Calculated properties

formula & symmetry & theory & ΔEf [eV per atom] & expt. \\
\hline
Zr₂Au₂C & P3̄m1 & r²SCAN & -0.68 & - \\
MnCoPtSn & F4̄3m & r²SCAN & -0.37 & - \\
LiNbSeS & P63mc & r²SCAN+rVV10 & -1.35 & - \\
CsRbAg₂PdTe₃ & Cmce & r²SCAN+rVV10 & -0.62 & - \\
Nd₃Os₄Ge₁₃ & Pm3̄n & r²SCAN & -0.32 & - \\
β-iron monoboride & Pnma & r²SCAN & -0.25 & formation enthalpy -71.13 kJ/mol (298 K) \\
Ge₂NbF₉ & P3̄c1 & r²SCAN+rVV10 & -2.76 & - \\
PZT 50/50 & P4mm & HSE06 & -2.45 & - \\